Computed values

r2SCAN+rVV10 run on In2Se3 (space group I41md) finished: In phonon band center = 124 cm^-1, Se phonon band center = 137 cm^-1